Computed values

formula  space group  functional  MgHg4S4Te–MgHg4Se4Te mixing energy (I-4m2 endmembers as reference) [meV atom⁻¹]
monoclinic Hg8Mg2S7SeTe2  C2, no. 5  r2SCAN  -4.937